amorphous In-Ga mixed oxide with a molar In-to-Ga ratio of 2:1, O atom (bonded to 3 In and 1 Ga; to 2 In and 1 Ga without the defect; 3.36 Å from the defect) at an O vacancy (charge +2; the missing O was bonded to 4 In; nearest metals In at 2.3 Å, In at 2.3 Å, In at 2.5 Å, In at 2.7 Å and Ga at 3.8 Å)
functional: r²SCAN
remark: not checked against measurements; a learned potential made the glass; without the cell's charged background, about 0.2 eV higher per unit of positive charge; with the core hole its sign may differ
O 1s binding energy shift in the initial-state approximation, relative to the O mean in the pristine film: 0.84 eV
initial-state O 1s core-level binding energy shift relative to the same atom in the defect-free structure: 0.76 eV

rutile GeO2 [P42/mnm], Hg on Ge's site, charge -1, spin 1/2, about D2h symmetry, nucleus: O with 3 Ge at 1.87 to 1.90 Å, 4.46 Å from the atom with the most spin, mean of 8 alike
functional: PBEsol on HSE06 geometries
isotropic hyperfine interaction with the oxygen-17 nucleus: -2.15 MHz
anisotropic ¹⁷O hyperfine coupling constant b (A∥ = a + 2b): -1.97 MHz
eQV_zz/h at the ¹⁷O nucleus: 7.79 MHz
local spin population from Voronoi analysis: 0.011 electrons

4H-silicon carbide, gold incorporated on the silicon sublattice, 4H polytype, charge -3, on the Si site with 4 C at 1.89 to 1.90 Å, atom: Si with 4 C at 1.79 to 1.91 Å, 3.1 Å from the defect
functional: HSE06 ΔSCF on r²SCAN geometries
remark: such values missed their lab check; the frozen core may make Si's shifts 10 to 20% too large
Si 2p binding energy shift with respect to the corresponding site in the pristine bulk: -1.46 eV
Si 2p core-level shift with respect to the site-averaged pristine bulk value: -1.44 eV

gaseous Ru(acac)(CO)2, name: (acetylacetonato)dicarbonylruthenium
functional: binary-encounter-Bethe (BEB) theory on G0W0 levels//ωB97X-D3(BJ)
remark: not checked against measurements
⟨σ$_{ion}$ v⟩ for Maxwellian electrons at kT_e = 2 eV: 9e-16 m³/s
⟨σ$_{ion}$ v⟩ for Maxwellian electrons at kT_e = 3 eV: 6.2e-15 m³/s
⟨σ$_{ion}$ v⟩ for Maxwellian electrons at kT_e = 5 eV: 3.7e-14 m³/s
⟨σ$_{ion}$ v⟩ for Maxwellian electrons at kT_e = 10 eV: 1.9e-13 m³/s

amorphous In-Zn mixed oxide with a molar In-to-Zn ratio of 5:1, In atom (bonded to 6 O; 3.51 Å from the defect) at interstitial H (charge -1; as a hydroxyl; nearest metals Zn at 2.6 Å, In at 2.6 Å, In at 2.7 Å, In at 2.8 Å and In at 2.8 Å)
functional: LAK on r²SCAN geometries
remark: such values missed their lab check, which had only other elements; a learned potential made the glass; it may ionize in a larger cell; metals trap two of the electrons, and in HSE06 such forms are almost never as stable as charge +1; includes a lasting rearrangement of the glass
¹¹⁵In quadrupole coupling C_Q (eQV_zz/h): -115 MHz

Si(110), with one H on each top Si atom, etch step (*Si)(*SiH)2Si• + Cl2(g) → (*Si)(*SiH)2SiCl + Cl(g) (the dangling bond taking Cl from Cl2), 1.25 nm² cell
functional: HSE06-D3(BJ)//r²SCAN+rVV10
remark: not checked against measurements; without the halogen atom's spin-orbit coupling
ΔE$_{ads}$ prior to reaction (< 0 when bound): -0.26 eV

non-crystalline In–Ga–Zn oxide with [In]:[Ga]:[Zn] = 1:1:4, O atom (bonded to 4 Zn; 3.11 Å from the defect) at interstitial H (charge -1; as a hydroxyl; nearest metals Zn at 2.3 Å, Zn at 2.5 Å, Zn at 2.5 Å, Zn at 2.6 Å and Zn at 2.9 Å)
functional: r²SCAN
remark: such values missed their lab check; a learned potential made the glass; metals trap two of the electrons, and in HSE06 such forms are almost never as stable as charge +1; includes a lasting rearrangement of the glass
electric quadrupole coupling constant C_Q of the O-17 nucleus: -1.92 MHz
η (EFG): 0.51

α-cristobalite SiO2(101) with 4.9 single silanols per nm², band of the O-H stretch of OH bonded to Ru (one mode per cell) at the reacting site after the step O-Ru(C5H5)* + H2O → O-Ru(OH)* + CpH (earlier: RuCp2 binds at O-H and loses Cp as CpH), 1.6 nm² cell
functional: GGA-PBEsol
remark: not checked against measurements; the product may have lower forms
IR intensity per cell with the field normal to the surface: 24 km/mol